According to PBE, AlBN₂ [Cm] (+1% biaxial strain in the (001) plane) has an electron band mass of 0.76 m_e.